{"compound": "HfTiO₄", "space_group": "C2/c", "method": "r2SCAN", "ρ [g/cm³]": 6.31, "decomposition energy ΔE_d (compound minus competing phases) [meV per atom]": 31, "cohesive energy (E_coh) [eV atom⁻¹]": 7.27, "experiment": "HfTiO4 (Pbcn): density = 7.21 g/cm³"}
{"compound": "NiCuAl₃", "space_group": "P-3m1", "method": "r2SCAN", "ρ [g/cm³]": 4.82, "decomposition energy ΔE_d (compound minus competing phases) [meV per atom]": -12, "cohesive energy (E_coh) [eV atom⁻¹]": 4.32, "Fermi-level density of states [per eV per atom]": 0.18}
{"compound": "Li₂Cu₂HgZnSn₂S₈", "space_group": "P-4", "method": "r2SCAN", "ρ [g/cm³]": 4.38, "decomposition energy ΔE_d (compound minus competing phases) [meV per atom]": 10, "cohesive energy (E_coh) [eV atom⁻¹]": 3.40}
{"compound": "Sc₂Hf₅Ti₂N₁₀", "space_group": "Cmcm", "method": "r2SCAN", "ρ [g/cm³]": 9.50, "decomposition energy ΔE_d (compound minus competing phases) [meV per atom]": 19, "cohesive energy (E_coh) [eV atom⁻¹]": 7.11, "Fermi-level density of states [per eV per atom]": 0.20}
{"compound": "Fe₂Si₄O₁₁", "space_group": "P-1", "method": "r2SCAN+U+rVV10", "ρ [g/cm³]": 2.86, "decomposition energy ΔE_d (compound minus competing phases) [meV per atom]": 84}
{"compound": "As4O6", "space_group": "I-43m", "method": "r2SCAN+rVV10", "ρ [g/cm³]": 3.45, "decomposition energy ΔE_d (compound minus competing phases) [meV per atom]": 86, "cohesive energy (E_coh) [eV atom⁻¹]": 4.15, "experiment": "As4O6 (arsenolite, Fd-3m): density = 3.89 g/cm³ (molecular As4O6 form); As4O6 (arsenolite, Fd-3m): cohesive energy = 4.1007 eV per atom (0 K)"}
{"compound": "Zn₇GeF₁₆", "space_group": "C2", "method": "r2SCAN", "ρ [g/cm³]": 4.91, "decomposition energy ΔE_d (compound minus competing phases) [meV per atom]": 48, "cohesive energy (E_coh) [eV atom⁻¹]": 3.68}
{"compound": "Ni₁₆CuGa₇Al₈", "space_group": "Cmm2", "method": "r2SCAN", "ρ [g/cm³]": 7.53, "decomposition energy ΔE_d (compound minus competing phases) [meV per atom]": 15, "cohesive energy (E_coh) [eV atom⁻¹]": 4.47, "Fermi-level density of states [per eV per atom]": 0.42}
{"compound": "Sc₂PtIn", "space_group": "Fm-3m", "method": "r2SCAN", "ρ [g/cm³]": 8.38, "cohesive energy (E_coh) [eV atom⁻¹]": 4.88, "Fermi-level density of states [per eV per atom]": 0.564}
{"compound": "TiO₂", "space_group": "I4/mmm", "method": "r2SCAN", "ρ [g/cm³]": 3.73, "decomposition energy ΔE_d (compound minus competing phases) [meV per atom]": 44, "cohesive energy (E_coh) [eV atom⁻¹]": 6.74, "experiment": "TiO2 (rutile, P42/mnm): density = 4.26 g/cm³ (specific gravity), cohesive energy = 6.5805 eV per atom (0 K)"}
{"compound": "LiAu₃Hf₂O₆", "space_group": "C2/m", "method": "r2SCAN", "ρ [g/cm³]": 10.48, "decomposition energy ΔE_d (compound minus competing phases) [meV per atom]": 100, "cohesive energy (E_coh) [eV atom⁻¹]": 5.61}
{"compound": "V₄Ni₁₂Cu₃Zn", "space_group": "P4mm", "method": "r2SCAN", "ρ [g/cm³]": 8.74, "decomposition energy ΔE_d (compound minus competing phases) [meV per atom]": 14, "cohesive energy (E_coh) [eV atom⁻¹]": 4.56, "Fermi-level density of states [per eV per atom]": 0.54}
{"compound": "WZnB", "space_group": "Cmcm", "method": "r2SCAN", "ρ [g/cm³]": 12.35, "decomposition energy ΔE_d (compound minus competing phases) [meV per atom]": 150, "cohesive energy (E_coh) [eV atom⁻¹]": 5.31, "Fermi-level density of states [per eV per atom]": 0.31}
{"compound": "Ti₄Co₇Si₄", "space_group": "P-43m", "method": "r2SCAN", "ρ [g/cm³]": 6.58, "decomposition energy ΔE_d (compound minus competing phases) [meV per atom]": 30, "cohesive energy (E_coh) [eV atom⁻¹]": 5.35, "Fermi-level density of states [per eV per atom]": 0.34}
{"compound": "Nb₄MnGaSi₂", "space_group": "I4/mcm", "method": "r2SCAN", "ρ [g/cm³]": 7.36, "decomposition energy ΔE_d (compound minus competing phases) [meV per atom]": 78, "cohesive energy (E_coh) [eV atom⁻¹]": 5.67, "Fermi-level density of states [per eV per atom]": 0.50}
{"compound": "Li₈Cu₆Te₇", "space_group": "R3", "method": "r2SCAN+rVV10", "ρ [g/cm³]": 5.57, "cohesive energy (E_coh) [eV atom⁻¹]": 3.29}
{"compound": "TaSn₂", "space_group": "Fddd", "method": "PBEsol", "ρ [g/cm³]": 10.60, "decomposition energy ΔE_d (compound minus competing phases) [meV per atom]": -41, "Fermi-level density of states [per eV per atom]": 0.54}
{"compound": "quadruple perovskite YCu3Fe4O12", "space_group": "Im-3", "method": "r2SCAN+U", "ρ [g/cm³]": 5.78, "decomposition energy ΔE_d (compound minus competing phases) [meV per atom]": 24}
{"compound": "CrTi₂₃O₄₈", "space_group": "Cm", "method": "r2SCAN+U", "ρ [g/cm³]": 3.72, "decomposition energy ΔE_d (compound minus competing phases) [meV per atom]": 17}
{"compound": "Zn₃Si₈N₁₀", "space_group": "P2₁/m", "method": "r2SCAN", "ρ [g/cm³]": 3.46, "decomposition energy ΔE_d (compound minus competing phases) [meV per atom]": 226, "cohesive energy (E_coh) [eV atom⁻¹]": 5.11}
{"compound": "Bi₆Sc₅IrTe₆O₃₆", "space_group": "P321", "method": "r2SCAN", "ρ [g/cm³]": 6.89, "decomposition energy ΔE_d (compound minus competing phases) [meV per atom]": 22, "cohesive energy (E_coh) [eV atom⁻¹]": 4.71}
{"compound": "PbBi₂S₄", "space_group": "R-3m", "method": "r2SCAN", "ρ [g/cm³]": 6.60, "decomposition energy ΔE_d (compound minus competing phases) [meV per atom]": 21, "cohesive energy (E_coh) [eV atom⁻¹]": 3.22, "experiment": "PbBi2S4 (galenobismutite, Pnma): density = 7.04 g/cm³"}
{"compound": "Cr₂HfO₈", "space_group": "P-3m1", "method": "r2SCAN+rVV10", "ρ [g/cm³]": 4.54, "decomposition energy ΔE_d (compound minus competing phases) [meV per atom]": -16, "cohesive energy (E_coh) [eV atom⁻¹]": 5.67}
{"compound": "BeCN₂", "space_group": "Pnma", "method": "r2SCAN", "ρ [g/cm³]": 2.15, "decomposition energy ΔE_d (compound minus competing phases) [meV per atom]": -84, "cohesive energy (E_coh) [eV atom⁻¹]": 5.83}
{"compound": "MoO₂", "space_group": "Pbcn", "method": "r2SCAN+U", "ρ [g/cm³]": 6.14, "decomposition energy ΔE_d (compound minus competing phases) [meV per atom]": 49, "Fermi-level density of states [per eV per atom]": 0.04, "experiment": "MoO2 (monoclinic, P21/c): density = 6.34 g/cm³"}
{"compound": "Cu₂₁Mn₃Si₃O₁₂(PO₄)₅", "space_group": "P1", "method": "r2SCAN", "ρ [g/cm³]": 5.08, "decomposition energy ΔE_d (compound minus competing phases) [meV per atom]": 138}
{"compound": "Eu3GaO", "space_group": "Imma", "method": "r2SCAN", "ρ [g/cm³]": 7.43, "decomposition energy ΔE_d (compound minus competing phases) [meV per atom]": -15, "cohesive energy (E_coh) [eV atom⁻¹]": 3.92, "Fermi-level density of states [per eV per atom]": 1.26}
{"compound": "Hf(CN₂)₂", "space_group": "P4₂/mnm", "method": "r2SCAN", "ρ [g/cm³]": 3.60, "decomposition energy ΔE_d (compound minus competing phases) [meV per atom]": 62, "cohesive energy (E_coh) [eV atom⁻¹]": 6.42}
{"compound": "anatase-type ZrO₂", "method": "PBEsol", "ρ [g/cm³]": 4.81, "decomposition energy ΔE_d (compound minus competing phases) [meV per atom]": 52, "experiment": "ZrO2 (phase not stated): density = 6.1 g/cm³ (structural zirconia ceramic)"}
{"compound": "Li₄Mg₄Ge₃Se₁₂", "space_group": "Pc", "method": "r2SCAN", "ρ [g/cm³]": 3.73, "decomposition energy ΔE_d (compound minus competing phases) [meV per atom]": 15, "cohesive energy (E_coh) [eV atom⁻¹]": 3.42}
{"compound": "Al₈V₇O₂₅(BO₃)", "space_group": "P1", "method": "HSE06", "ρ [g/cm³]": 3.40, "decomposition energy ΔE_d (compound minus competing phases) [meV per atom]": 86}
{"compound": "TaNi₄IrBi₂", "space_group": "P4/mmm", "method": "r2SCAN", "ρ [g/cm³]": 10.85, "decomposition energy ΔE_d (compound minus competing phases) [meV per atom]": 44, "cohesive energy (E_coh) [eV atom⁻¹]": 4.99, "Fermi-level density of states [per eV per atom]": 0.38}